Simulation summary

Compound, Symmetry, Case, Functional, Remark, A_iso(⁶⁹Ga) [MHz], "b(⁶⁹Ga) (axial hf term, A∥ = a + 2b) [MHz]"
wurtzite GaN, P63mc, "Sc on Ga's site next to a vacancy of Ga, charge -1, spin 1, about Cs symmetry, nucleus: Ga with 4 N at 1.92 to 1.96 Å, 1.92 Å from the atom with the most spin, mean of 2 alike", PBEsol on HSE06 geometries, the isotropic part lacks core polarization, -41.9, 0.61